With HSE06+BSE, we obtain for rhombohedral C$_5$N$_4$ (R3c, #161) a 50th-percentile optical transition energy of 10.49 eV.
With rev-vdW-DF2, we obtain for Hf2TiS5Se (P3m1) a 50th-percentile optical transition energy of 2.445 eV.
With r2SCAN meta-GGA, we obtain for Sr2CoTaO6 (Fm-3m) a 50th-percentile optical transition energy of 6.163 eV.
With r2SCAN meta-GGA, we obtain for rhombohedral CdHg$_3$Zn$_3$Te$_7$ (R3m, #160) a 50th-percentile optical transition energy of 3.722 eV.
With TASK, we obtain for Cd5HgO6 (C2/m) (+1.6% biaxial strain in the (001) plane) (remark: doubtful: so small a gap may close between the k-points) a 50th-percentile optical transition energy of 5.969 eV.
With TASK, we obtain for orthorhombic ordered In$_{0.25}$Ga$_{0.75}$P$_{0.25}$Sb$_{0.75}$ (Amm2, #38) (-3% biaxial strain parallel to (100)) a 50th-percentile optical transition energy of 4.302 eV.
With r2SCAN+rVV10, we obtain for trigonal GePt$_2$S$_4$Se$_2$ (P3m1, #156) (at the lattice parameters of SnPt$_2$S$_4$Se$_2$) a 50th-percentile optical transition energy of 2.944 eV.
With HSE06 hybrid DFT, we obtain for trigonal Na$_2$TeF$_6$ (P312, #149) a 50th-percentile optical transition energy of 9.562 eV.
With r2SCAN meta-GGA, we obtain for cubic Li$_3$BiO$_4$ (I-43m, #217) (at the lattice parameters of Li$_3$NbO$_4$) a 50th-percentile optical transition energy of 7.970 eV.
With HLE16, we obtain for orthorhombic ordered YGa$_2$Sc$_{0.5}$Al$_{0.5}$N$_4$ (Amm2, #38) (uniaxial strain ∥ [001]: -3%, transverse dimensions constant) a 50th-percentile optical transition energy of 6.742 eV.
With r2SCAN meta-GGA, we obtain for LiAgPb2Cl6 (R3) a 50th-percentile optical transition energy of 7.388 eV.
Calculations on RbKCdO2 (I4mm) with HSE06+BSE yield a 50th-percentile optical transition energy of 6.008 eV.
With GGA-PBEsol, we obtain for monoclinic LaAlSiO$_5$ (C2/c, #15) a 50th-percentile optical transition energy of 10.36 eV.
With HSE06 hybrid DFT, we obtain for orthorhombic ordered AlAs$_{0.75}$Sb$_{0.25}$ (I2$_1$2$_1$2$_1$, #24) a 50th-percentile optical transition energy of 5.027 eV and an energy per atom referenced to the P-4m2 atomic arrangement of -3.427 meV per atom.
Calculations on orthorhombic CN$_6$O (Pnma, #62) (at 3 gigapascals) with rev-vdW-DF2 yield a 50th-percentile optical transition energy of 6.060 eV.
With mBJ, we obtain for orthorhombic ordered Cd$_{0.75}$Hg$_{0.25}$S (Amm2, #38) ((010) biaxial strain, ε$_∥$ = +1.5%, ε$_⊥$ = 0) a 50th-percentile optical transition energy of 6.698 eV.
Calculations on triclinic Zn$_5$HgSe$_6$ (P1, #1) with r2SCAN meta-GGA yield a 50th-percentile optical transition energy of 4.548 eV.
Calculations on trigonal ordered Ga$_{0.75}$Al$_{0.25}$Se$_{0.75}$S$_{0.25}$ (P3m1, #156) (at 1.5 gigapascals) with rev-vdW-DF2 yield a 50th-percentile optical transition energy of 4.695 eV.
Calculations on monoclinic Na$_2$ScBiSe$_2$S$_2$ (P2/m, #10) with DFT-LDA yield a 50th-percentile optical transition energy of 3.978 eV.
Calculations on rhombohedral CO$_2$ (R-3m, #166) (at 0.5 gigapascals) with r2SCAN+D3(BJ) yield a 50th-percentile optical transition energy of 10.03 eV.
With mTASK, we obtain for cubic ordered ZrAuAl$_{0.25}$Ga$_{0.75}$ (P-43m, #215) (+3% uniaxial strain parallel to [001]) a 50th-percentile optical transition energy of 3.120 eV.
With HSE06+BSE, we obtain for Ni2In-type SrF$_2$ (at 12 gigapascals) a 50th-percentile optical transition energy of 12.84 eV.
Calculations on tetragonal ordered Hg$_{0.2}$Mg$_{0.8}$S (I-4, #82) with HSE06+BSE yield a 50th-percentile optical transition energy of 6.078 eV.
Calculations on tetragonal CdAs$_2$ (I4$_1$22, #98) (+2% biaxial strain parallel to (110)) with r2SCAN meta-GGA yield a 50th-percentile optical transition energy of 3.225 eV, a strain energy per atom of 5.949 meV per atom and a mean in-plane stress σ$_∥$ (positive = tensile) of 1.945 GPa.